1. hexagonal NbTa2Sn3Se3S3 (P63): HSE06 computed E_g 0.0 eV
2. Sc3InN4 (Pm-3m): HSE06 computed E_g 1.4 eV
3. Bi3AsO6 (P-1): HSE06 computed E_g 3.7 eV
4. tetragonal YKCs2H4F2 (I4/mmm): HSE06 computed E_g 3.8 eV
5. TbH2Cl (R-3m): HSE06+D3 (remark: 4f levels left out) computed E_g 2.5 eV
6. hexagonal SmCsS2 (P63/mmc): DD-r2SCANH (remark: 4f levels left out) computed E_g 3.8 eV
7. tetragonal AlBe6Cd8LiTe16 (P-4): HSE06 computed E_g 2.3 eV
8. triclinic Al4Si33C36 (P1): r2SCANh computed E_g 3.0 eV
9. hexagonal TaNaTe2 (P63/mmc): HSE06 computed E_g 0.8 eV
10. monoclinic RbCa2Mo2O8(OH)·H2O (Cc): HSE06 computed E_g 6.0 eV
11. hexagonal PtNa (P-6m2): r²SCAN computed E_g 0.0 eV
12. triclinic Al7GaMn3SrTe16 (P1): HSE06 computed E_g 1.9 eV